At the r²SCAN+rVV10 level, one Ru atom on unsupported 1H-MoS2 monolayer with three S columns removed around a single ring (at the lowest-energy site) shows a perpendicular distance from the mid-plane of the sheet of 0.98 Å, a Bader charge of Ru of -0.31 e, a Hirshfeld spin population of Ru, N↑ − N↓ of 0.00 Bohr magnetons, a net magnetic moment (spin) of 0.0 Bohr magnetons, a shortest Ru–Mo interatomic distance of 2.20 Å and a shortest Ru–S interatomic distance of 2.32 Å. At the RPBE//rev-vdW-DF2 level, AlH3(N(CH3)3) adsorbed on Al/Co-terminated CoAl(110) precovered with 3.3 PF3 per nm² (0.91 nm² cell) (remark: the same calculation in rev-vdW-DF2 missed its lab check on clean surfaces) shows an adsorption energy, with more negative values meaning stronger binding of -1.99 eV. According to r²SCAN on r²SCAN+rVV10 geometries, an O atom (bonded to C and Hf) of intact adsorbed Hf(OtBu)4 on clean Ru(0001) (coverage = 0.63/nm2) has a Q_Bader of O (ground state) of -1.23 e, a Bader charge of O with the core hole (hole charge included) of -0.72 e and an adsorbate's uptake of Bader electrons in response to core ionisation (overstates the charge transfer) of 0.62. At the HSE06 on r²SCAN geometries level, an O atom (bonded to 1 In, 1 Ga and 1 Zn at 1.82 to 2.10 Å) in amorphous 3:2:1 indium-gallium-zinc oxide (melt-quench model no. 7, without defects) (remark: such values missed their lab check; a learned potential made the glass) shows a ¹⁷O quadrupolar coupling constant C_Q of 4.89 MHz. At the LAK on r²SCAN geometries level, an O atom (bonded to 3 In; 2.70 Å from the defect) (the higher in coupling of 2 such) at an O vacancy with one H 2.1 Å away (charge -1; as H on metal; the missing O was bonded to 3 In and 1 Zn; the metals nearest to the vacant site are In at 1.6 Å, In at 1.8 Å, Zn at 2.4 Å, In at 2.8 Å and In at 3.5 Å) in amorphous In-Ga-Zn oxide (In:Ga:Zn = 10:1:1) (remark: such values missed their lab check; a learned potential made the glass; it may ionize in a larger cell; metals trap two of the electrons, and in HSE06 such forms are almost never as stable as charge +1) shows a ¹⁷O quadrupolar coupling constant C_Q of 5.42 MHz. At the LAK on r²SCAN geometries level, an O atom (bonded to 4 In; to 3 In without the defect; 2.86 Å from the defect) at interstitial H (charge -1; as H on metal; nearest metals In at 1.8 Å, In at 2.3 Å, In at 2.4 Å, In at 3.6 Å and In at 3.7 Å) in a-InZnO (In:Zn = 5:1) (remark: such values missed their lab check; a learned potential made the glass; usually not the lowest form at this charge; includes a lasting rearrangement of the glass) shows a ¹⁷O quadrupolar coupling constant C_Q of 2.33 MHz. According to harmonic transition-state theory on r²SCAN+rVV10//rev-vdW-DF2, CO* → C* + O* at the Ni/Si-terminated NiSi(111) surface covered beforehand by 8.6 CO per square nanometre (1.16 nm² of surface per periodic cell) (remark: the same calculation in rev-vdW-DF2 missed its lab check on clean surfaces' barriers; the layer rearranges into a higher form than its reference, and a lower one may exist; the barrier may be far too high, as the path may not begin at the reactant's lowest pose; the surface itself rearranges) has a log10 of the rate constant of the forward reaction in s⁻¹ at 200 °C of -1.7, a log10 of the rate constant of the forward reaction in s⁻¹ at 300 °C of 0.8 and a log10 of the rate constant of the forward reaction in s⁻¹ at 400 °C of 2.5. According to hybrid DFT (HSE06), a complex of a Ca-for-Ga substitution and a Mn-for-Ga substitution (CaGa–MnGa) in GaN (spin-polarized, total moment 3 μB at charge state 0 and 4 μB at charge state -1) (remark: such values missed their lab check) has a relaxation energy in charge state 0, from the equilibrium geometry of charge state -1 of 0.62 eV, a Huang–Rhys factor S for relaxation in charge state 0 from the geometry of charge state -1 of 10, an effective phonon energy ħΩ in charge state 0, along the 0/-1 configuration coordinate of 54 meV, a relaxation energy in charge state -1, from the equilibrium geometry of charge state 0 of 0.71 eV, a Huang–Rhys factor S for relaxation in charge state -1 from the geometry of charge state 0 of 12 and an effective phonon energy ħΩ in charge state -1, along the 0/-1 configuration coordinate of 54 meV. According to transition-state theory on PBEsol, a single Cu adatom on Al(111) with Co in a quarter of its top layer (remark: not checked against measurements; the adatom is partly embedded, or the surface buckles under it; the clean slab's structure differs between functionals; the added element's arrangement is assumed; the prefactor is assumed, and may be tenfold off) has a rate constant k_hop(25 °C) per path, easiest direction of 6.2e-15 s⁻¹, a rate constant k_hop(100 °C) per path, easiest direction of 1.5e-09 s⁻¹, a rate constant k_hop(250 °C) per path, easiest direction of 0.0021 s⁻¹ and a rate constant k_hop(400 °C) per path, easiest direction of 5.3 s⁻¹. At the hybrid DFT (HSE06) level, a Si dangling bond (backed by two Si and one Ge, a model of the Pb1 centre) near the interface of SiO2 on strained Si0.75Ge0.25(001), lattice-matched in-plane to Si (1.0 Å into the Si0.75Ge0.25 from interface 1, total charge 0, reaction: Si-H + HCl → Si-Cl + H2) (remark: one path at one site in one model; not checked against measurements) shows a ΔE‡ (forward) of 1.18 eV, a reverse barrier of 0.92 eV and a ΔE_rxn of 0.26 eV. According to DFT (r2SCAN), ordered C-for-N substitution (1 per 8 N sites) in AlN (P6_3mc, hexagonal) (wurtzite structure, neutral Al8N7C supercell, space group Cm, uniaxial tension along [0001], all other stress components relaxed) (remark: the structure may change to another form before the highest stress; the cell distorts with no load, and only one orientation of that was followed) has an ε_trans (⊥ load, ⊥ [11-20]) at ε_axial = +18.4% of -1.3 %. At the DD-PBE0 on HSE06 geometries level, a complex of a La-for-Hf substitution and the Li interstitial (La_Hf–Li_i) in monoclinic HfO2 (P2_1/c, monoclinic) (charge +2, spin 1, about C1 symmetry, nucleus: O with 1 O at 2.10 Å and 4 Hf at 2.17 to 2.49 Å, 4.81 Å from the atom with the most spin) shows a ¹⁷O A_iso of -34.1 MHz, an electron–nuclear dipolar coupling constant T for ¹⁷O (A∥ = A_iso + 2T) of -37.8 MHz, a ¹⁷O nuclear quadrupole coupling e²Qq/h of -7.13 MHz and a site spin magnetisation (Voronoi-cell integration) of 0.459 electrons. At the PBEsol on HSE06 geometries level, an O vacancy with added H (charge +1; 0.5 Å into the amorphous HfO2 from the interface; nearest its centre are H at 0.0 Å, Hf at 1.9 Å and O at 2.7 Å) in a stack of amorphous Al2O3 with an amorphous HfO2 overlayer (remark: atoms' shifts narrowly missed their lab check; one small model of the interface; includes a wider rearrangement of the stack; atoms move off their sites) shows a defect-induced initial-state Hf 4f core-level shift for one atom 1.9 Å from the defect center of -0.05 eV, a defect-induced ΔE_B(O 1s) (initial state, one atom 2.7 Å from the defect center, 3rd highest of 3 distinct values there) of -0.58 eV, a defect-induced initial-state O 1s binding-energy shift for one atom 2.7 Å from the defect center (2nd highest value among 3 site types at that distance) of 0.11 eV, a defect-induced O 1s BE shift without final-state effects (one atom 2.7 Å from the defect center, maximum signed value of the 3 site types there) of 0.23 eV, a defect-induced O 1s core-level binding energy shift (initial-state approximation, single atom at 2.8 Å from the defect centre, lower-valued of 2 groups there) of 0.29 eV and an initial-state O 1s core-level shift (CLS) in binding energy due to the defect for a single atom at 2.8 Å from its centre (higher in value of 2 inequivalent sites there) of 0.46 eV. At the RPBE//rev-vdW-DF2 level, the reaction Al(Me-amd)Cl* → Al(Me-amd)* + Cl* on Al-terminated NiAl(100) (Me-amd: N,N'-dimethylacetamidinate) shows a forward activation barrier from the adsorbed reactant of 1.03 eV. According to DFT (r2SCAN), cesium interstitial in amorphous Si2N2O (charge state +1, E_F at midgap, averaged over the lowest-energy site of each cell) (remark: not checked against measurements; a learned potential made the glass; the guest binds to a flaw of the glass in some cells; the glass settled further in some cells) has a solution energy with respect to elemental bulk Cs of -0.86 eV and a solution energy (atomic Cs reference) of -1.53 eV. According to r²SCAN+rVV10, a shorted capacitor of tetragonal (P4mm) KNbO3 (001) between Ir(001) electrodes (16 cation planes thick, ending in NbO2 below and KO above, fcc Ir strained to fit the film, abrupt single-domain model, polarized toward the top interface, at the interface that the polarization points toward) (remark: not checked against measurements) has a N_contacts/A for O(film)–Ir(electrode) of 6.3 per nm², a shortest distance from a film oxygen atom to an electrode iridium atom of 2.27 Å, an average length of interfacial contacts between O atoms of the film and Ir atoms of the electrode of 2.27 Å, a N_contacts/A for K(film)–Ir(electrode) of 31.7 per nm², a shortest distance from a film potassium atom to an electrode iridium atom of 2.77 Å and an average length of interfacial contacts between K atoms of the film and Ir atoms of the electrode of 3.57 Å. At the hybrid DFT (HSE06) level, the Co interstitial (Co_i) in GaAs (charge +1, spin 1, about Td symmetry, nucleus: As with 4 Ga at 2.47 to 2.49 Å and 1 Co at 2.83 Å, 2.83 Å from the atom with the most spin, mean of 6 alike) (remark: the isotropic part lacks core polarization; in a test radical the isotropic part was over 25% off the all-electron value) shows a ⁷⁵As isotropic hfcc of 36.4 MHz and a ⁷⁵As anisotropic hyperfine constant b (A∥ = a + 2b) of 1.81 MHz. According to DFT (r2SCAN), an H atom (of a hydroxyl; nearest O at 0.971 and 2.17 Å; its O has Zn at 1.94 Å (which has 4 O), Zn at 2.08 Å (4 O)) at an O vacancy holding two H (charge +2; as one H on metal and a hydroxyl; the missing O was bonded to 4 In; nearest metals In at 2.2 Å, In at 2.2 Å, In at 2.5 Å, Zn at 3.0 Å and In at 3.1 Å) in amorphous In-Ga-Zn oxide (In:Ga:Zn = 2:1:3) (remark: such values missed their lab check, which had only other elements; a learned potential made the glass; includes a lasting rearrangement of the glass) has a ²H quadrupolar coupling constant (C_Q) of 0.282 MHz and a quadrupolar asymmetry parameter η_Q of 0.04. At the DFT (r2SCAN) level, a Ga atom (neighbours O at 1.92, 2.00, 2.02 and 2.04 Å; H at 1.60 Å; nearest metal Ga at 2.91 Å; 1.6 Å from the defect) at an O vacancy holding one H (charge +1; as H on metal; the missing O was bonded to 1 In and 2 Ga; nearest metals Ga at 2.1 Å, In at 2.5 Å, Ga at 2.6 Å, Ga at 3.2 Å and Ga at 3.4 Å) in amorphous In-Ga-Zn oxide (In:Ga:Zn = 1:4:1) (remark: such values missed their lab check; a learned potential made the glass; the sign means little, as η is near 1) shows a ⁷¹Ga quadrupolar coupling constant C_Q of -11.3 MHz and a quadrupolar asymmetry parameter η_Q of 0.88. According to DFT (r2SCAN), a Rh-for-Al substitution (RhAl) in ordered Ga0.75Al0.25P (P-43m, cubic) (ordered alloy) (remark: the spin is unsure; a lower state may be missing) has a number of unpaired spins in charge state +1 of 1 and a Rh site-projected magnetic moment inside the PAW augmentation sphere, defect charge +1 of 0.36 Bohr magnetons. According to PBEsol ΔSCF on r²SCAN+rVV10 geometries, a B atom (in B2H6; bonded to 4 H) of reacted B2H6 (rearranged) on ZnO(10-10) (wurtzite), fluorinated, 11.9 F per square nanometre (coverage = 0.75/nm2) (remark: not checked against measurements; the surface is metastable, as it has a lower form; other products may be lower) has a B 1s core-level shift (CLS) from the line of B with bonds to 4 H and to B in gas-phase B2H6 of -2.08 eV. At the DFT (r2SCAN) level, O diffusion along the Σ9 (111)/(-1-15)[1-10] asymmetric tilt grain boundary in fcc Cu (remark: this method missed its lab check) shows an activation enthalpy of diffusion in the [1-10] direction, including any defect formation enthalpy of 0.21 eV, an activation enthalpy of diffusion in the [11-2] direction, including any defect formation enthalpy of 1.54 eV, an activation energy in the easiest direction minus the bulk value of -0.38 eV and an activation energy in the easiest direction minus the bulk value, plus the segregation energy of -1.21 eV. According to DD-r²SCAN, a complex of an Al-for-Ge substitution and the H interstitial (Al_Ge–H_i) in α-quartz GeO2 (energetically preferred configuration in each charge state) (remark: not checked against measurements) has a lowest principal elastic dipole moment at charge 0 (positive sign: defect expands the lattice) of -0.5 eV, a median of the three elastic dipole tensor eigenvalues for the defect with charge 0 (positive when the crystal tends to expand) of 1.0 eV and a maximum eigenvalue of the elastic dipole tensor P_ij for q = 0 (positive = expansive) of 3.3 eV. At the ωB97M-V//ωB97X-D3(BJ) level, gaseous Hf(NMe2)2(NSi2H6) (name: bis(dimethylamido)(disilylamido)hafnium) (remark: not checked against measurements) shows a first adiabatic ionization energy (cation relaxes to a rearranged structure) of 5.00 eV.